With HSE06, we obtain for near-interfacial V_O in an amorphous ZrO2/Al2O3 bilayer, both layers amorphous (distance to interface 2 = 4.1 Å, in a-ZrO2, Zr coordination number 3) (remark: one site in one model; a metastable level; the glass itself may hold the carrier; not converged with the cell's size; a lower structure may be missing; this method missed its lab check) a transition level above valence band of amorphous ZrO2 (+2/+1) of 4.33 eV, a transition level below conduction band of amorphous ZrO2 (+2/+1) of 0.73 eV, a transition level above valence band of amorphous Al2O3 (+2/+1) of 3.95 eV and a transition level below conduction band of amorphous Al2O3 (+2/+1) of 1.48 eV.
Calculations on near-interfacial V_O in an amorphous ZrO2/SiO2 bilayer, both layers amorphous (z = 0.3 Å into a-ZrO2 (z = 0 at interface 1), bonding neighbors: 1 Si, 1 Zr) with HISS (remark: one site in one model; a metastable level in HSE06; the same calculation in HSE06 missed its lab check) yield a transition level above valence band of amorphous ZrO2 (+1/0) of 3.05 eV.